Simulation summary

| Formula | Symmetry | Method | Wavenumber of the lowest-lying optical phonon at the Brillouin zone centre (negative if imaginary) [cm⁻¹] |
|---|---|---|---|
| AlB2N2P | I-4m2 | GGA-PBE | 276.8 |